According to DFT-HSE06, an orthorhombic O₃PdRa₂(001) slab [Immm] (film thickness 13.5 Å) has a surface energy of 0.35 J/m2.
At the DFT-PBEsol level, a monoclinic AgFeY₃(010) slab [P2₁/m] (film thickness 5.7 Å) shows a surface energy of 1.11 J/m2.
According to DFT-PBEsol, the (110) surface of CaAuAgIn [F-43m] (7.3 Å film) has a surface energy of 0.75 J/m2.
At the MS-B86bl level, an orthorhombic Pu(010) slab [Fddd] (film thickness 9.7 Å) (remark: doubtful: it includes the strain energy of another functional's geometry) shows a surface energy of 2.34 J/m2.
According to DFT-r2SCAN, a tetragonal As₄Hg₂SiSn(100) slab [I4̄] (film thickness 6.0 Å) has a surface energy of 0.45 J/m2.
At the EAM (force field) level, a trigonal Cu₂Ni(0001) slab [P3̄m1] (film thickness 12.2 Å) shows a surface energy of 2.05 J/m2.
At the PET-OMat-S (machine-learned potential) level, the (11-20) surface of TaAlN2 [P3m1] (6.2 Å film) shows a surface energy of 1.51 J/m2.
According to DFT-PBEsol, a tetragonal Mg₂N₂Zn(110) slab [I4/mmm] (film thickness 11.1 Å) has a surface energy of 0.72 J/m2.